{"formula": "Ga₆ON₅", "sg": "P3m1, no. 156", "xc": "r2SCAN", "contrast of the reflectance between polarisations at 555 nm [points]": 5}
{"formula": "Be₂Ge₃O₈", "sg": "P2₁/c, no. 14", "case": "temperature: 300", "xc": "r2SCAN", "lattice thermal conductivity in its best direction at 300 K by the Boltzmann equation in r2SCAN [W/(m K)]": 15.52, "mean lattice thermal conductivity with one isotope of each element at 300 K by the Boltzmann equation in r2SCAN [W/(m K)]": 13.32, "share of the heat-carrying phonons' scattering that is by four-phonon collisions at 300 K by the Boltzmann equation in r2SCAN [%]": 3.0, "free path beyond which half of the heat is carried at 300 K by the Boltzmann equation in r2SCAN [nm]": 68.0, "lattice thermal conductivity along a at 300 K by the Boltzmann equation in r2SCAN [W/(m K)]": 12.02, "lattice thermal conductivity along b at 300 K by the Boltzmann equation in r2SCAN [W/(m K)]": 15.52}